{"formula": "bare monoclinic HfO2(-111)", "case": "Zr atom (in C6H18N3Zr; bonded to 3 N, and to 3 O of the surface) of the adsorbed product of the step Zr(NMe2)4 → Zr(NMe2)3* + NMe2*, coverage 0.76 per nm²", "xc": "HSE06 ΔSCF on r2SCAN+rVV10 geometries", "remark": "its lab check passed, but had no case like this; its calibration, in a metal, may not carry over; the product may have lower forms; less sure for a transition metal in a compound", "EB(Zr 3d5/2) (adsorbate-free surface E_vac = 0, calibrated to one experimental line) [eV]": 186.33}
{"formula": "bare (110) face of GaAs", "case": "Zr atom (bonded to 4 N, and to As of the surface) of intact adsorbed Zr(NMe2)4, coverage 0.74 per nm²", "xc": "HSE06 ΔSCF on r2SCAN+rVV10 geometries", "remark": "its lab check passed, but had no case like this; its calibration, in a metal, may not carry over; less sure, as electrons probably drifted into a level that the hole pulls down; less sure for a transition metal in a compound", "EB(Zr 3d5/2) (adsorbate-free surface E_vac = 0, calibrated to one experimental line) [eV]": 185.89}